{"formula": "gas-phase oxidative addition of NH3 to Rh(Me-amd)(CO) to give RhH(Me-amd)(NH2)(CO)", "case": "Me-amd: N,N'-dimethylacetamidinate", "xc": "transition-state theory with Eckart tunneling on ωB97M-V//ωB97X-D3(BJ)", "remark": "this method missed its lab check on rates; may be far slower at low pressure; the pair may be trapped as a complex", "log10 of the bimolecular rate constant in cm³/(molecule·s) at 100 °C (high-pressure limit)": -15.7, "log10 of the bimolecular rate constant in cm³/(molecule·s) at 200 °C (high-pressure limit)": -15.3, "log10 of the bimolecular rate constant in cm³/(molecule·s) at 300 °C (high-pressure limit)": -15.0, "log10 of the bimolecular rate constant in cm³/(molecule·s) at 400 °C (high-pressure limit)": -14.8}
{"formula": "gas-phase ligand exchange Pt(MeCp)(CH3)3 + SiH2Cl2 → Pt(MeCp)(CH3)2Cl + SiH2ClCH3", "xc": "transition-state theory with Eckart tunneling on ωB97M-V//ωB97X-D3(BJ)", "remark": "not checked against measurements; part of the path wasn't followed, so the barrier may be higher", "log10 of the bimolecular rate constant in cm³/(molecule·s) at 100 °C (high-pressure limit)": -38.4, "log10 of the bimolecular rate constant in cm³/(molecule·s) at 200 °C (high-pressure limit)": -33.6, "log10 of the bimolecular rate constant in cm³/(molecule·s) at 300 °C (high-pressure limit)": -30.5, "log10 of the bimolecular rate constant in cm³/(molecule·s) at 400 °C (high-pressure limit)": -28.2}
{"formula": "the gas-phase protolysis SiH2I2 + HCl → SiH2ClI + HI", "xc": "transition-state theory with Eckart tunneling on PBE0-D3(BJ)//ωB97X-D3(BJ)", "remark": "the same calculation in ωB97M-V missed its lab check on rates", "log10 of the bimolecular rate constant in cm³/(molecule·s) at 100 °C (high-pressure limit)": -31.1, "log10 of the bimolecular rate constant in cm³/(molecule·s) at 200 °C (high-pressure limit)": -27.2, "log10 of the bimolecular rate constant in cm³/(molecule·s) at 300 °C (high-pressure limit)": -24.6, "log10 of the bimolecular rate constant in cm³/(molecule·s) at 400 °C (high-pressure limit)": -22.8}
{"formula": "Ni(CH2CHCH2)2 + SiH4 → Ni(CH2CHCH2)(SiH3) + CH3CHCH2 (silylation, gas phase)", "xc": "transition-state theory with Eckart tunneling on PW6B95-D3(BJ)//ωB97X-D3(BJ)", "remark": "not checked against measurements", "log10 of the bimolecular rate constant in cm³/(molecule·s) at 100 °C (high-pressure limit)": -23.2, "log10 of the bimolecular rate constant in cm³/(molecule·s) at 200 °C (high-pressure limit)": -21.0, "log10 of the bimolecular rate constant in cm³/(molecule·s) at 300 °C (high-pressure limit)": -19.5, "log10 of the bimolecular rate constant in cm³/(molecule·s) at 400 °C (high-pressure limit)": -18.5}